W on Ga's site with added F near the interface of amorphous SiO$_{2}$ on amorphous InGaZnO$_{4}$ (model 2), 6.8 Å into the a-InGaZnO$_{4}$ from interface 1
functional: HSE06
remark: one site in one model
net spin polarization N↑ − N↓ in charge state +2: 0.00 Bohr magnetons

V_Si near the interface of Si$_{0.75}$Ge$_{0.25}$ grown pseudomorphically on Si(001), 7.5 Å into the Si from interface 1, Si coordination 4
functional: HSE06
remark: one site in one model
net spin polarization N↑ − N↓ in charge state +2: 0.00 Bohr magnetons
d$_{min}$(Si–Si) across the vacancy, q = +2: 3.88 Å